When the neutral V_Mg defect in orthorhombic Mg2Zn5Te7 (Imm2) (28-atom cell) is calculated with HSEsol (remark: doubtful: the moment doesn't fit the electron count, so bands are partly filled on this k-mesh), the calculated largest energy gap near the Fermi level is 1.667 eV, the calculated energy separation between the highest filled and lowest empty states is 0.000 eV, the cell spin magnetic moment is 0.999 μ_B and the largest on-site spin moment is 0.184 μ_B.